r2SCAN run on a-InGaZnO₄ cooled at a rate of 3 × 10¹² K/s, O atom (bonded to 1 Ga and 3 Zn at 1.85 to 2.05 Å), defect-free, quenched sample 1 (remark: such values missed their lab check; a learned potential made the glass) finished: ¹⁷O quadrupole coupling C_Q (eQV_zz/h) = 2.21 MHz, electric-field-gradient (EFG) asymmetry η = 0.26
LAK on r2SCAN geometries run on amorphous In-Ga mixed oxide with a molar In-to-Ga ratio of 3:1, O atom (bonded to 2 In and 1 Ga at 1.80 to 2.34 Å), defect-free, quenched sample 3 (remark: such values missed their lab check; a learned potential made the glass) finished: ¹⁷O quadrupole coupling C_Q (eQV_zz/h) = 5.54 MHz
r2SCAN run on In-Ga-Zn oxide (amorphous, 2:1:1 metal atomic ratio), O atom (bonded to 4 In at 2.10 to 2.26 Å), defect-free, quenched sample 5 (remark: such values missed their lab check; a learned potential made the glass; the sign means little, as η is near 1) finished: ¹⁷O quadrupole coupling C_Q (eQV_zz/h) = 1.84 MHz, electric-field-gradient (EFG) asymmetry η = 0.95
r2SCAN run on amorphous In2O3, O atom (bonded to 3 In at 2.14 to 2.27 Å), defect-free, quenched sample 2 (remark: such values missed their lab check; a learned potential made the glass; the sign means little, as η is near 1) finished: ¹⁷O quadrupole coupling C_Q (eQV_zz/h) = -3.80 MHz, electric-field-gradient (EFG) asymmetry η = 0.90
LAK on r2SCAN geometries run on amorphous Ga-Zn mixed oxide with a molar Ga-to-Zn ratio of 1:5, O atom (neighbours Zn at 1.84 Å (which has 4 O), Zn at 1.89 Å (4 O), Zn at 1.91 Å (3 O); 2.93 Å from the defect) at interstitial H (charge -1; as H on metal; nearest metals Zn at 1.6 Å, Zn at 1.7 Å, Zn at 3.2 Å, Zn at 3.2 Å and Zn at 3.2 Å) (remark: such values missed their lab check; a learned potential made the glass; usually not the lowest form at this charge) finished: ¹⁷O quadrupole coupling C_Q (eQV_zz/h) = 4.75 MHz, electric-field-gradient (EFG) asymmetry η = 0.03
r2SCAN run on Ga₂O₃ (amorphous), O atom (bonded to 3 Ga; 3.51 Å from the defect) at interstitial H (charge -1; as a hydroxyl; nearest metals Ga at 2.4 Å, Ga at 2.4 Å, Ga at 2.8 Å, Ga at 3.2 Å and Ga at 3.4 Å) (remark: such values missed their lab check; a learned potential made the glass; metals trap two of the electrons, and in HSE06 such forms are almost never as stable as charge +1; includes a lasting rearrangement of the glass) finished: ¹⁷O quadrupole coupling C_Q (eQV_zz/h) = 4.20 MHz, electric-field-gradient (EFG) asymmetry η = 0.52
LAK on r2SCAN geometries run on In-Ga-Zn oxide (amorphous, 10:1:1 metal atomic ratio), O atom (bonded to 3 In; 3.57 Å from the defect) at an O vacancy (charge 0; the missing O was bonded to 2 In and 1 Ga; nearest metals Ga at 1.8 Å, In at 2.1 Å, In at 2.6 Å, In at 3.1 Å and In at 3.2 Å) (remark: such values missed their lab check; a learned potential made the glass; it may ionize in a larger cell) finished: ¹⁷O quadrupole coupling C_Q (eQV_zz/h) = 4.36 MHz
LAK on r2SCAN geometries run on In-Ga-Zn oxide (amorphous, 1:1:2 metal atomic ratio), O atom (bonded to 1 In, 1 Ga and 2 Zn at 1.86 to 2.24 Å), defect-free, quenched sample 6 (remark: such values missed their lab check; a learned potential made the glass; the sign means little, as η is near 1) finished: ¹⁷O quadrupole coupling C_Q (eQV_zz/h) = -2.24 MHz
r2SCAN run on amorphous In-Ga-Zn oxide (In:Ga:Zn = 1:4:1), O atom (bonded to 3 Ga at 1.88 to 1.99 Å), defect-free, quenched sample 1 (remark: such values missed their lab check; a learned potential made the glass) finished: ¹⁷O quadrupole coupling C_Q (eQV_zz/h) = 4.12 MHz, electric-field-gradient (EFG) asymmetry η = 0.17
HSE06 on r2SCAN geometries run on In-Ga-Zn oxide (amorphous, 3:1:2 metal atomic ratio), O atom (bonded to 2 In and 2 Zn; 2.64 Å from the defect) at an O vacancy (charge +2; the missing O was bonded to 3 In and 1 Zn; nearest metals Zn at 1.9 Å, In at 2.3 Å, In at 2.4 Å, In at 2.6 Å and In at 3.4 Å) (remark: such values missed their lab check; a learned potential made the glass; includes a lasting rearrangement of the glass) finished: ¹⁷O quadrupole coupling C_Q (eQV_zz/h) = -3.17 MHz
r2SCAN run on amorphous In-Ga-Zn oxide (In:Ga:Zn = 1:3:2), O atom (bonded to 1 In, 1 Ga and 1 Zn; 3.00 Å from the defect) at an O vacancy (charge 0; the missing O was bonded to 2 In and 1 Ga; nearest metals Ga at 1.6 Å, In at 1.7 Å, In at 2.2 Å, Zn at 2.7 Å and Ga at 2.7 Å) (remark: such values missed their lab check; a learned potential made the glass) finished: ¹⁷O quadrupole coupling C_Q (eQV_zz/h) = 3.49 MHz, electric-field-gradient (EFG) asymmetry η = 0.46
LAK on r2SCAN geometries run on amorphous In-Zn mixed oxide with a molar In-to-Zn ratio of 5:1, O atom (bonded to 3 In and 1 Zn; 3.96 Å from the defect) at an O vacancy (charge +2; the missing O was bonded to 4 In; nearest metals In at 2.1 Å, In at 2.2 Å, In at 2.4 Å, In at 2.8 Å and In at 3.6 Å) (remark: such values missed their lab check; a learned potential made the glass) finished: ¹⁷O quadrupole coupling C_Q (eQV_zz/h) = -1.23 MHz
r2SCAN run on amorphous In-Ga-Zn oxide (In:Ga:Zn = 1:1:4), O atom (bonded to 4 Zn; 3.21 Å from the defect) at an O vacancy holding two H (charge 0; as two H on metals; the missing O was bonded to 1 Ga and 2 Zn; nearest metals Zn at 1.8 Å, Zn at 1.9 Å, Ga at 2.4 Å, Zn at 3.3 Å and Ga at 3.3 Å) (remark: such values missed their lab check; a learned potential made the glass) finished: ¹⁷O quadrupole coupling C_Q (eQV_zz/h) = 3.80 MHz, electric-field-gradient (EFG) asymmetry η = 0.52
r2SCAN with semicore states run on In-Ga-Zn oxide (amorphous, 4:2:3 metal atomic ratio), O atom (bonded to 2 In and 2 Zn at 1.97 to 2.18 Å), defect-free, quenched sample 6 (remark: such values missed their lab check; a learned potential made the glass) finished: ¹⁷O quadrupole coupling C_Q (eQV_zz/h) = 2.30 MHz
r2SCAN run on amorphous In-Zn mixed oxide with a molar In-to-Zn ratio of 1:2, O atom (bonded to 1 In and 2 Zn; 1.58 Å from the defect) at interstitial H (charge +1; as a hydroxyl; nearest metals Zn at 2.4 Å, Zn at 2.6 Å, Zn at 2.6 Å, In at 2.7 Å and In at 2.8 Å) (remark: such values missed their lab check; a learned potential made the glass) finished: ¹⁷O quadrupole coupling C_Q (eQV_zz/h) = -4.06 MHz, electric-field-gradient (EFG) asymmetry η = 0.74
LAK on r2SCAN geometries run on amorphous In-Ga mixed oxide with a molar In-to-Ga ratio of 1:5, O atom (bonded to 1 In and 2 Ga; 2.97 Å from the defect) at an O vacancy holding two H (charge +2; as one H on metal and a hydroxyl; the missing O was bonded to 3 Ga; nearest metals Ga at 2.0 Å, Ga at 2.2 Å, Ga at 2.6 Å, Ga at 3.2 Å and Ga at 3.4 Å) (remark: such values missed their lab check; a learned potential made the glass; the sign means little, as η is near 1) finished: ¹⁷O quadrupole coupling C_Q (eQV_zz/h) = 4.06 MHz
LAK on r2SCAN geometries run on In-Ga-Zn oxide (amorphous, 3:1:1 metal atomic ratio), O atom (bonded to 2 In and 1 Ga at 1.78 to 2.12 Å), defect-free, quenched sample 4 (remark: such values missed their lab check; a learned potential made the glass) finished: ¹⁷O quadrupole coupling C_Q (eQV_zz/h) = 4.97 MHz
HSE06 on r2SCAN geometries run on amorphous In-Zn oxide (In:Zn = 2:1), O atom (bonded to 3 In and 1 Zn; 3.73 Å from the defect) at an O vacancy holding one H (charge +1; as H on metal; the missing O was bonded to 3 In and 1 Zn; nearest metals Zn at 2.2 Å, In at 2.2 Å, In at 2.3 Å, In at 2.3 Å and Zn at 3.4 Å) (remark: such values missed their lab check; a learned potential made the glass; the sign means little, as η is near 1) finished: ¹⁷O quadrupole coupling C_Q (eQV_zz/h) = 1.12 MHz
HSE06 on r2SCAN geometries run on In-Ga-Zn oxide (amorphous, 1:2:1 metal atomic ratio), O atom (bonded to 3 Zn; 3.00 Å from the defect) at an O vacancy holding one H (charge +1; as H on metal; the missing O was bonded to 1 In, 2 Ga and 1 Zn; nearest metals Zn at 1.9 Å, In at 2.0 Å, Ga at 2.4 Å, Ga at 2.9 Å and Ga at 3.2 Å) (remark: such values missed their lab check; a learned potential made the glass; includes a lasting rearrangement of the glass) finished: ¹⁷O quadrupole coupling C_Q (eQV_zz/h) = 3.43 MHz
LAK on r2SCAN geometries run on amorphous In-Zn oxide (In:Zn = 1:5), O atom (bonded to 1 In and 3 Zn; 3.40 Å from the defect) at an O vacancy (charge +2; the missing O was bonded to 2 In and 2 Zn; nearest metals In at 1.8 Å, Zn at 2.2 Å, Zn at 2.5 Å, In at 2.9 Å and Zn at 3.2 Å) (remark: such values missed their lab check; a learned potential made the glass) finished: ¹⁷O quadrupole coupling C_Q (eQV_zz/h) = 0.90 MHz
r2SCAN with semicore states run on amorphous Ga-Zn oxide (Ga:Zn = 2:1), O atom (bonded to 2 Ga and 1 Zn at 1.83 to 2.16 Å), defect-free, quenched sample 1 (remark: such values missed their lab check; a learned potential made the glass) finished: ¹⁷O quadrupole coupling C_Q (eQV_zz/h) = 3.75 MHz
HSE06 on r2SCAN geometries run on In-Ga-Zn oxide (amorphous, 2:1:3 metal atomic ratio), O atom (bonded to 1 In, 1 Ga and 2 Zn at 1.87 to 2.18 Å), defect-free, quenched sample 1 (remark: such values missed their lab check; a learned potential made the glass) finished: ¹⁷O quadrupole coupling C_Q (eQV_zz/h) = 2.10 MHz
r2SCAN run on In-Ga-Zn oxide (amorphous, 2:1:2 metal atomic ratio), O atom (bonded to 2 In, 1 Ga and 1 Zn; 3.49 Å from the defect) at an O vacancy holding two H (charge +2; as one H on metal and a hydroxyl; the missing O was bonded to 3 In and 1 Ga; nearest metals Ga at 1.8 Å, In at 2.3 Å, In at 2.5 Å, In at 2.5 Å and Ga at 3.6 Å) (remark: such values missed their lab check; a learned potential made the glass) finished: ¹⁷O quadrupole coupling C_Q (eQV_zz/h) = 4.06 MHz, electric-field-gradient (EFG) asymmetry η = 0.82
r2SCAN run on In-Ga-Zn oxide (amorphous, 1:3:6 metal atomic ratio), O atom (bonded to 4 Zn; 2.99 Å from the defect) at interstitial H (charge -1; as H on metal; nearest metals Zn at 1.7 Å, Zn at 1.7 Å, Ga at 2.6 Å, Zn at 2.7 Å and Ga at 3.0 Å) (remark: such values missed their lab check; a learned potential made the glass; usually not the lowest form at this charge; the sign means little, as η is near 1) finished: ¹⁷O quadrupole coupling C_Q (eQV_zz/h) = 2.50 MHz, electric-field-gradient (EFG) asymmetry η = 0.93